Computed values

HISS run on Ti2CoPd2Si4 (P-3m1), +0.8% uniaxial strain along [11-20] finished: D(E) averaged from about 0.2 eV below to about 0.2 eV above EF = 0.413 states/eV per atom, strain energy Es = 0.317 meV atom⁻¹, stress along the uniaxial loading direction (positive for tension) = 0.936 GPa
BEEF-vdW run on tetragonal ZnSr4 (No. 139), +1.2% biaxial strain in the (100) plane finished: D(E) averaged from about 0.2 eV below to about 0.2 eV above EF = 1.091 states/eV per atom, strain energy Es = 1.330 meV atom⁻¹, mean in-plane stress σ∥ (positive = tensile) = 0.441 GPa